| compound | space group | system | functional | result |
|---|---|---|---|---|
| Cu7Ge | Fm-3m | point defect v_Ge^{0}, 32 atoms per supercell | DFT (LDA) | DOS near EF (about ±0.4 eV) 0.321 states/eV per atom |
| Ge3SeTe2 | P3m1 | (11-20) surface, t_film = 4.1 Å | DFT (r2SCAN) | conduction band minimum below the vacuum level 4.04 eV |
| V5GaGe2 | C2/c | - | r²SCAN+SOC | DOS near EF (about ±0.4 eV) 0.767 states/eV per atom |
| Ca3AlO | Pm-3m | - | WC | DOS near EF (about ±0.4 eV) 0.570 states/eV per atom |
| Zr2Zn3 | P4/mbm | (100) surface, t_film = 6.5 Å | DFT (r2SCAN) | calculated band-gap energy 0.00 eV |
| FrZnBi | - | (11-20) surface slab, thickness ~9 Å, Sb replacing the outermost Bi atoms | DFT (r2SCAN) | VBM depth below vacuum 3.47 eV |
| SrCu2SiS4 | I-42m | In substituting for Si, 1 in 4 | DFT (r2SCAN) | lattice parameter a 6.289 Å; c lattice constant 8.155 Å; mean distance between the dopant and its 4 nearest neighbours 2.417 Å; volumetric strain based on volume per atom 2.157 % |
| Nb2NiAl3 | P63/mmc | (10-10) surface, 8.9 Å film | DFT (r2SCAN) | average nearest-neighbor distance 2.576 Å; film thickness t from the outermost nuclear positions 7.576 Å; minimum distance between any two atoms 2.448 Å |